1. amorphous 1:4:1 indium-gallium-zinc oxide, O atom (bonded to 1 In and 2 Ga at 1.84 to 2.13 Å), pristine, quenched model 6: HSE06 on r²SCAN geometries (remark: such values missed their lab check; a learned potential made the glass) quadrupole coupling C_Q of ¹⁷O 5.85 MHz
2. amorphous oxide of In and Ga in the atomic ratio 1:1, O atom (bonded to 1 In and 2 Ga; 3.44 Å from the defect) at an O vacancy holding two H (charge +2; as one H on metal and a hydroxyl; the missing O was bonded to 2 In and 1 Ga; nearest metals Ga at 1.8 Å, In at 2.3 Å, In at 2.9 Å, In at 3.7 Å and Ga at 3.7 Å): HSE06 on r²SCAN geometries (remark: such values missed their lab check; a learned potential made the glass) quadrupole coupling C_Q of ¹⁷O 5.06 MHz
3. amorphous In-Zn oxide (In:Zn = 2:1), O atom (bonded to 3 In and 1 Zn; 1.65 Å from the defect) at interstitial H (charge -1; as a hydroxyl; nearest metals In at 2.4 Å, In at 2.5 Å, Zn at 2.6 Å, In at 2.7 Å and In at 2.8 Å): r²SCAN (remark: such values missed their lab check; a learned potential made the glass; it may ionize in a larger cell; metals trap two of the electrons, and in HSE06 such forms are almost never as stable as charge +1; includes a lasting rearrangement of the glass) quadrupole coupling C_Q of ¹⁷O -2.75 MHz, field-gradient asymmetry η 0.50
4. amorphous oxide of In and Ga in the atomic ratio 2:1, O atom (bonded to 3 In; 2.93 Å from the defect) at an O vacancy holding one H (charge +1; as H on metal; the missing O was bonded to 1 In and 2 Ga; nearest metals Ga at 1.9 Å, Ga at 2.5 Å, In at 2.6 Å, In at 2.9 Å and Ga at 3.6 Å): r²SCAN (remark: such values missed their lab check; a learned potential made the glass) quadrupole coupling C_Q of ¹⁷O 5.28 MHz, field-gradient asymmetry η 0.35
5. amorphous In-Ga-Zn oxide (In:Ga:Zn = 1:2:1), O atom (bonded to 2 In and 2 Zn; 2.82 Å from the defect) at an O vacancy (charge +2; the missing O was bonded to 1 In and 2 Ga; nearest metals In at 2.4 Å, Ga at 2.4 Å, Zn at 2.7 Å, Zn at 2.8 Å and Zn at 3.0 Å): r²SCAN (remark: such values missed their lab check; a learned potential made the glass) quadrupole coupling C_Q of ¹⁷O 2.14 MHz, field-gradient asymmetry η 0.71
6. amorphous oxide of In and Ga in the atomic ratio 1:2, O atom (bonded to 1 In and 2 Ga; 3.20 Å from the defect) at an O vacancy (charge 0; the missing O was bonded to 3 Ga; nearest metals Ga at 1.6 Å, Ga at 1.7 Å, Ga at 2.3 Å, Ga at 2.9 Å and Ga at 3.1 Å): r²SCAN (remark: such values missed their lab check; a learned potential made the glass) quadrupole coupling C_Q of ¹⁷O 4.42 MHz, field-gradient asymmetry η 0.23
7. amorphous 4:1:1 indium-gallium-zinc oxide, O atom (bonded to 1 In, 1 Ga and 1 Zn; to 2 In, 1 Ga and 1 Zn without the defect; 3.11 Å from the defect) at an O vacancy holding one H (charge -1; as H on metal; the missing O was bonded to 2 In, 1 Ga and 1 Zn; nearest metals Zn at 2.0 Å, In at 2.2 Å, In at 2.3 Å, Ga at 2.5 Å and Ga at 3.3 Å): HSE06 on r²SCAN geometries (remark: such values missed their lab check; a learned potential made the glass; it may ionize in a larger cell; metals trap two of the electrons, and in HSE06 such forms are almost never as stable as charge +1) quadrupole coupling C_Q of ¹⁷O 4.35 MHz
8. InGaZnO$_{4}$ in the amorphous state, O atom (bonded to 1 In, 1 Ga and 1 Zn; 2.98 Å from the defect) at interstitial H (charge -1; as H on metal; nearest metals Ga at 1.7 Å, Zn at 1.7 Å, Zn at 2.7 Å, Ga at 3.3 Å and Ga at 3.3 Å): HSE06 on r²SCAN geometries (remark: such values missed their lab check; a learned potential made the glass; usually not the lowest form at this charge; includes a lasting rearrangement of the glass) quadrupole coupling C_Q of ¹⁷O 5.20 MHz
9. amorphous oxide of In and Ga in the atomic ratio 1:5, O atom (bonded to 1 In and 2 Ga; 3.76 Å from the defect) at interstitial H (charge +1; as a hydroxyl; nearest metals Ga at 2.4 Å, Ga at 2.5 Å, In at 2.5 Å, Ga at 2.7 Å and Ga at 3.3 Å): HSE06 on r²SCAN geometries (remark: such values missed their lab check; a learned potential made the glass) quadrupole coupling C_Q of ¹⁷O 5.51 MHz
10. amorphous oxide of Ga and Zn in the atomic ratio 2:1, O atom (bonded to 2 Ga and 1 Zn at 1.86 to 1.97 Å), pristine, quenched model 6: r²SCAN (remark: such values missed their lab check; a learned potential made the glass) quadrupole coupling C_Q of ¹⁷O 5.32 MHz, field-gradient asymmetry η 0.11
11. amorphous 2:1:3 indium-gallium-zinc oxide, O atom (bonded to 2 Ga and 1 Zn; to 1 Ga and 2 Zn without the defect; 2.76 Å from the defect) at interstitial H (charge -1; as H on metal; nearest metals Ga at 1.6 Å, Zn at 1.9 Å, Zn at 3.1 Å, In at 3.2 Å and In at 3.3 Å): HSE06 on r²SCAN geometries (remark: such values missed their lab check; a learned potential made the glass; usually not the lowest form at this charge; includes a lasting rearrangement of the glass) quadrupole coupling C_Q of ¹⁷O 5.59 MHz
12. amorphous In-Ga oxide (In:Ga = 3:1), O atom (bonded to 4 In at 2.11 to 2.23 Å), defect-free, quenched sample 6: r²SCAN (remark: such values missed their lab check; a learned potential made the glass) quadrupole coupling C_Q of ¹⁷O 2.49 MHz, field-gradient asymmetry η 0.73
13. amorphous oxide of In and Zn in the atomic ratio 5:1, O atom (bonded to 3 In and 1 Zn at 2.10 to 2.18 Å), pristine, quenched model 7: HSE06 on r²SCAN geometries (remark: such values missed their lab check; a learned potential made the glass) quadrupole coupling C_Q of ¹⁷O -2.55 MHz
14. Ga$_{2}$O$_{3}$ in the amorphous state, O atom (bonded to 3 Ga at 1.86 to 1.90 Å) (the lower in coupling of 2 such), pristine, quenched model 8: HSE06 on r²SCAN geometries (remark: such values missed their lab check; a learned potential made the glass) quadrupole coupling C_Q of ¹⁷O 5.54 MHz
15. amorphous oxide of In and Zn in the atomic ratio 1:1, O atom (bonded to 1 In and 3 Zn; 3.94 Å from the defect) at an O vacancy holding two H (charge +2; as one H on metal and a hydroxyl; the missing O was bonded to 2 In and 2 Zn; nearest metals Zn at 1.9 Å, In at 2.1 Å, Zn at 2.6 Å, In at 3.0 Å and In at 3.6 Å): r²SCAN (remark: such values missed their lab check; a learned potential made the glass) quadrupole coupling C_Q of ¹⁷O -1.84 MHz, field-gradient asymmetry η 0.29
16. amorphous In-Zn oxide (In:Zn = 1:5), O atom (bonded to 2 In and 2 Zn; 3.89 Å from the defect) at interstitial H (charge -1; as a hydroxyl; nearest metals Zn at 2.4 Å, Zn at 2.4 Å, In at 2.6 Å, Zn at 2.7 Å and In at 2.9 Å): LAK on r²SCAN geometries (remark: such values missed their lab check; a learned potential made the glass; it may ionize in a larger cell; metals trap two of the electrons, and in HSE06 such forms are almost never as stable as charge +1) quadrupole coupling C_Q of ¹⁷O 4.51 MHz